compound  space group  case  theory  remark  result
non-crystalline Ga-Zn oxide of metal composition Ga:Zn = 1:2  -  O atom (bonded to 3 Ga; 3.81 Å from the defect) at interstitial H (charge -1; as a hydroxyl; nearest metals Ga at 2.5 Å, Zn at 2.6 Å, Zn at 2.7 Å, Zn at 2.8 Å and Ga at 2.8 Å)  DFT (r2SCAN)  such values missed their lab check; a learned potential made the glass; metals trap two of the electrons, and in HSE06 such forms are almost never as stable as charge +1  NQCC C_Q for ¹⁷O 5.84 MHz; asymmetry ηQ of the quadrupole coupling tensor 0.56
amorphous Si3N4 with 4.3 NH2/nm² and 4.3 NH/nm²  -  band of the wag of NH2 bonded to Si (mixed with the rock of CH3 bonded to Si; the lower in wavenumber of 2 such; one mode per cell) at the reacting site after the step N-H* + SiMe3(NMe2) → N-SiMe3* + HNMe2, 1.2 nm² per periodic cell  r2SCAN+rVV10  such values missed their lab check in r2SCAN+rVV10; one small patch, and a learned potential made the glass; the product may have lower forms; less sure, as it couples to atoms that were held  band position (harmonic approximation) 660 cm^-1
tetragonal P42/nmc HfO2 with Lu substituting 6.25% of the cation sites and charge-compensating vacancies on 1.56% of the O sites  -  Hf30Lu2O63 SQS supercell, one configuration, matched to the polar phase's (111) plane at +2% biaxial strain, own lowest-energy orientation  DFT (r2SCAN)  not checked against measurements; the tetragonal cell is distorted, and is tetragonal only on average  one third of the trace of the optical dielectric tensor 4.62
gaseous La(NH2)(OiPr)2⁺  -  doublet, cation of: amidodiisopropoxolanthanum  ωB97X-D3(BJ)  -  net Hirshfeld charge on the La atom 1.15 e; amido ligand charge (Hirshfeld) 0.25 e; Hirshfeld charge on each isopropoxo ligand -0.20 e; spin population (Hirshfeld) of the lanthanum atom 0.02; Hirshfeld-integrated spin density on the amide (NH2) ligand 0.95; Hirshfeld spin population on each isopropoxo ligand 0.02
diamond cubic Si  Fd-3m  Sn on Si's site next to interstitial Cr, charge +1, spin 5/2, about C2v symmetry, nucleus: Cr with 9 Si at 2.48 to 2.78 Å and 1 Sn at 2.84 Å, part of the defect and with the most spin  DD-PBE0 on HSE06 geometries  not checked against measurements  eQV_zz/h at the ⁵³Cr nucleus 1.48 MHz
interstitial O near the interface of amorphous Al2O3 on amorphous InGaZnO4  -  4.4 Å into the amorphous InGaZnO4 from interface 1, bonded to 2 O at charge +2, bonded to 2 Ga + 1 Zn at charge -2  TASK  one site in one model; one charge is only metastable; the glass itself may hold the carrier; the defect moves or rebonds away from this site; its depth differs with its charge; the same calculation in HSE06 missed its lab check  thermodynamic charge-state transition energy (+1/0) measured from the valence band top of amorphous InGaZnO4 -0.23 eV
a-SiO2 (4.1 OH/nm²)  -  band of the Si-O stretch of OH bonded to Si (the 2nd highest in wavenumber of 3 such; one mode per cell) at the reacting site after the step (O)2Hf(NEtMe)2* + H2O → (O)2Hf(NEtMe)(OH)* + HNEtMe (earlier: Hf(NEtMe)4 binds at O-H and loses NEtMe as HNEtMe, then the grafted group loses NEtMe as HNEtMe to another O-H), 1.5 nm² per periodic cell  DFT (PBEsol)  not checked against measurements; one small patch, and a learned potential made the glass; the product may have lower forms  infrared band strength per cell for out-of-plane polarisation 48 km/mol
oxygen interstitial (O_i) in a-InGaZnO4 quenched at a rate of 3 K/ps  -  at a site where it rests at charge 0 as a peroxide ion, with O bonded to In at 2.19 Å, In at 2.22 Å, Zn at 2.26 Å, and O bonded to Ga at 2.10 Å, Zn at 2.11 Å  DFT (r2SCAN)  a learned potential made the glass; not checked against measurements, and a related check on crystals missed; a single hole may be bound too weakly; one site in one model  defect correlation energy U_eff -0.02 eV
InP  F-43m  ordered alloy with Si on 1 of 8 P sites, neutral In8P7Si cell of symmetry F-43m, in shear on (111) along [11-2], other stresses relaxed  DFT (r2SCAN)  -  interatomic distance of the most elongated In-P neighbor pair at 17.5% applied shear strain 2.594 angstrom; interatomic distance of the most elongated In-P neighbor pair at 21% applied shear strain 2.602 angstrom; interatomic distance of the most elongated In-P neighbor pair at 24.5% applied shear strain 2.611 angstrom; interatomic distance of the most elongated In-P neighbor pair at 28% applied shear strain 2.621 angstrom; interatomic distance of the most elongated In-P neighbor pair at 31.5% applied shear strain 2.632 angstrom; interatomic distance of the most elongated In-P neighbor pair at 35% applied shear strain 2.644 angstrom
reaction MoO2(acac)2* → MoO(acac)2* + O* on Mo(111)  -  acac: acetylacetonate  rev-vdW-DF2  this method missed its lab check; only an estimate, as no saddle converged  intrinsic activation energy of the surface step, from the adsorbed reactant 0.50 eV; apparent activation barrier, referenced to the gas-phase reactant -6.48 eV
rutile (TiO2)  -  substitutional Rh impurity at the Ti site (Rh_Ti), charge 0, spin 1/2, about C2h symmetry, nucleus: O with 2 Ti at 1.90 to 1.96 Å and 1 Rh at 2.00 Å, 2.0 Å from the atom with the most spin, mean of 2 alike  r2SCAN on HSE06 geometries  -  ¹⁷O quadrupolar coupling constant CQ -4.92 MHz; Voronoi spin population of the atom 0.013 electrons
amorphous Ga-Zn oxide (Ga:Zn = 2:1)  -  Zn atom (bonded to 5 O at 1.95 to 2.36 Å), defect-free, quenched sample 3  r2SCAN with semicore states  such values missed their lab check; a learned potential made the glass  ⁶⁷Zn NMR quadrupolar coupling parameter C_Q -15.6 MHz
Co  P6_3/mmc, hexagonal  large single-layer 2D island on the (10-10) terrace, reconstruction neglected, 2D equilibrium crystal shape at 0 K from ledges along [-12-10] and [0001]  RPBE on rescaled PBEsol geometries  the same calculation in r2SCAN+rVV10 missed its lab check  ratio of maximum to minimum island width 1.50; island perimeter fraction of [-12-10]-oriented steps 53 %; island perimeter fraction of [0001]-oriented steps 47 %
non-crystalline In-Ga oxide of metal composition In:Ga = 1:1  -  Ga atom (bonded to 4 O; 3.54 Å from the defect) at an O vacancy (charge +2; the missing O was bonded to 2 In and 2 Ga; nearest metals Ga at 2.0 Å, Ga at 2.1 Å, In at 2.4 Å, In at 2.5 Å and Ga at 3.2 Å)  DFT (r2SCAN)  such values missed their lab check; a learned potential made the glass  nuclear quadrupole coupling constant C_Q of ⁷¹Ga -17.1 MHz; asymmetry ηQ of the quadrupole coupling tensor 0.41
second intermediate in the aqueous cleavage of the Ge-O bond of Ge(OH)3-OSiH3 (a cluster model of SiGe's oxide) by acid hydrolysis with H3O⁺  -  2 further explicit waters, etchant at 1 mol/L, associative path; at this point: adduct  ωB97M-V/SMD//B3LYP-D4  -  Wiberg bond order (WBO) of the germanium–oxygen bond to the leaving group 0.45; IAO charge on the central Ge atom 1.76 e; IAO atomic charge on the departing O atom -0.84 e
interstitial O near the interface of HfO2/SiO2 on Si(110)  -  1.1 Å into the amorphous HfO2 from interface 3, the second interface of SiO2 with HfO2, bonded to 3 Hf + 1 O at charge 0, bonded to 2 Hf at charge -2  DFT (r2SCAN)  one site in one model; one charge is only metastable; its depth differs with its charge; the same calculation in HSE06 missed its lab check  thermodynamic charge-state transition energy (0/-2) from the top of the silicon valence band -0.92 eV; thermodynamic charge-state transition energy (-1/-2) from the top of the silicon valence band -0.89 eV
B1-phase AlN with In occupying 12.5% and Gd occupying 12.5% of cation sites  -  fully relaxed Al36In6Gd6N48 supercell, one special quasi-random structure  DFT-LDA  the same calculation in HSE06 missed its lab check; 4f levels left out  calculated bandgap energy (counting any defect levels) 2.39 eV
Rh  Fm-3m, cubic  Cl atom adsorption on the (111) surface, non-reconstructed (332) vicinal, 12.3 Å terraces separated by close-packed type-B steps with triangular microfacets, Cl at the step in 1-fold coordination with edge Rh, Cl–Cl spacing 8.0 Å along the step  DFT (PBEsol)  -  height relative to the unrelaxed step edge 1.85 angstrom; signed horizontal distance from the ideal, unrelaxed step edge (downhill positive) 1.06 angstrom; nearest Cl–Rh separation 2.22 angstrom
non-crystalline Ga-Zn oxide of metal composition Ga:Zn = 1:1  -  Zn atom (bonded to 4 O; 3.03 Å from the defect) at interstitial H (charge +1; as a hydroxyl; nearest metals Ga at 2.3 Å, Ga at 2.3 Å, Zn at 2.4 Å, Ga at 2.7 Å and Zn at 3.0 Å)  LAK on r2SCAN geometries  such values missed their lab check; a learned potential made the glass; includes a lasting rearrangement of the glass; the sign means little, as η is near 1  ⁶⁷Zn NMR quadrupolar coupling parameter C_Q 20.6 MHz
the reaction SiI3OC(CH3)(CHC(CH3)(O))* → SiI2OC(CH3)(CHC(CH3)(O))* + I* on Ni/Si-terminated NiSi(010) (axes b < a < c)  -  -  optB88-vdW//rev-vdW-DF2  the same calculation in rev-vdW-DF2 missed its lab check; the barrier may be too low, as DFT didn't follow the whole path; it probably has a faster way to split  apparent activation barrier, referenced to the gas-phase reactant -2.56 eV
single Fe adatom at a close-packed step on vicinal V(110)  -  -  transition-state theory on RPBE with PBEsol's prefactor  the same calculation in r2SCAN+rVV10 missed its lab check on barriers; the adatom is metastable, as it's lower once it enters or rearranges the surface; functionals disagree on its spin  hop frequency per pathway along the bottom of the step at 25 °C 1.3e+08 s⁻¹; hop frequency per pathway along the bottom of the step at 100 °C 1.1e+09 s⁻¹; hop frequency per pathway along the bottom of the step at 250 °C 1.2e+10 s⁻¹; hop frequency per pathway along the bottom of the step at 400 °C 4.4e+10 s⁻¹
non-crystalline In-Ga oxide of metal composition In:Ga = 1:5  -  O atom (neighbours Ga at 1.85 Å (which has 4 O), Ga at 1.91 Å (4 O), Ga at 1.96 Å (4 O); 2.23 Å from the defect) at an O vacancy (charge +2; the missing O was bonded to 3 Ga; nearest metals Ga at 1.8 Å, Ga at 2.3 Å, Ga at 2.4 Å, Ga at 2.5 Å and In at 3.5 Å)  DFT (r2SCAN)  such values missed their lab check; a learned potential made the glass  NQCC C_Q for ¹⁷O 6.06 MHz; asymmetry ηQ of the quadrupole coupling tensor 0.43
A-type La2O3  -  complex formed by a substitutional Hf impurity at the La site and a substitutional Y impurity at the La site (Hf_La–Y_La), minimum-energy configuration at every charge state  DD-r2SCAN  not checked against measurements  V_rel (q = 0) -5.9 Å^3
wurtzite AlN  P63mc  Li on Al's site next to S on N's site, charge 0, spin 1/2, about Cs symmetry, nucleus: S with 1 Li at 2.17 Å and 3 Al at 2.19 to 2.26 Å, part of the defect, 3.12 Å from the atom with the most spin  r2SCAN on HSE06 geometries  -  quadrupole coupling constant (QCC) eQV_zz/h for sulfur-33 6.32 MHz; Voronoi spin population of the atom 0.042 electrons
intermetallic TiAl3  I4/mmm, tetragonal  D0₂₂, ideal tension in [001], relaxed transverse and shear stresses  DFT (r2SCAN)  -  transverse strain perpendicular to the loading direction and to [100] at 15% tensile strain -1.3 %; transverse strain perpendicular to the loading direction and to [100] at 17.5% tensile strain -1.3 %; transverse strain perpendicular to the loading direction and to [100] at 20% tensile strain -1.4 %
RhCl3 on the Si-terminated RhSi(011) surface (MnP type, axes b < a < c) with a precoverage of 15.2 H per nm²  -  slab cell with a surface area of 1.58 nm²  RPBE//rev-vdW-DF2  the same calculation in rev-vdW-DF2 missed its lab check on clean surfaces; an adsorbed state may be short-lived; it may split as it lands  adsorption energy relative to that on the clean surface (positive = destabilized) 1.01 eV
interstitial H in non-crystalline In-Sn oxide of metal ratio In:Sn = 5:1  -  155-atom supercell, sample 5, EF at the CBM, referenced to ½H2  HSE06 (relaxed in HSE06)  a learned potential made the glass; the activation energy is too high, to judge by measurements on In-Ga-Zn oxides  formation energy of the most stable site plus percolation barrier for migration, charge +1 -0.25 eV
SnS-type Si2SeTe monolayer, SiSe side up and SiTe side down  -  diagonal-polar structure, own optimized cell  r2SCAN+rVV10  not checked against measurements; the gap closes away from the polar form, so it's sensitive to the k-mesh  E_tot w.r.t. the polar form 69.01 meV per 4-atom cell
zinc-blende SiGe  F-43m  Fe on Si's site, an ordered alloy, charge 0, spin 2, about C3v symmetry, nucleus: Ge with 3 Si at 2.39 to 2.40 Å and 1 Fe at 2.47 Å, 2.47 Å from the atom with the most spin  PBEsol on HSE06 geometries  not a gapped ground state in this method; the isotropic part lacks core polarization  isotropic component of the germanium-73 hyperfine tensor 1.34 MHz; ⁷³Ge axial hyperfine parameter b (defined by A∥ = a + 2b) 0.45 MHz
2-atom Zn cluster on the bare (001) surface of tetragonal, β-Mo2N-type W2N  -  lowest total energy among the structures sampled, no cluster-surface reaction  r2SCAN+rVV10  this method missed its lab check; the program warned about an electronic state; the slab's magnetism may be an artefact; the surface is metastable, as it has a lower form  island binding energy per atom with respect to well-separated adatoms (> 0 if bound) -0.24 eV; ΔE for detaching one adatom to infinite separation on the surface -0.48 eV
non-crystalline Ga-Zn oxide of metal composition Ga:Zn = 1:5  -  Ga atom (bonded to 4 O; 3.24 Å from the defect) at an O vacancy (charge +2; the missing O was bonded to 4 Zn; nearest metals Zn at 2.1 Å, Zn at 2.4 Å, Zn at 2.6 Å, Zn at 3.0 Å and Ga at 3.2 Å)  LAK on r2SCAN geometries  such values missed their lab check; a learned potential made the glass; includes a lasting rearrangement of the glass  nuclear quadrupole coupling constant C_Q of ⁷¹Ga -19.2 MHz
m-HfO2  -  complex formed by a substitutional F impurity at the O site and a substitutional Lu impurity at the Hf site (F_O–Lu_Hf), charge -1, spin 1/2, on the O site with 3 Hf at a mean 2.08 Å, about C1 symmetry, nucleus: F with 2 Hf at 2.16 to 2.22 Å, 1 Lu at 2.23 Å and 1 O at 2.48 Å, part of the defect, 2.16 Å from the atom with the most spin  hybrid DFT (HSE06)  -  Voronoi spin population of the atom 0.010 electrons; site-projected net spin of p character (PAW sphere) 0.001 electrons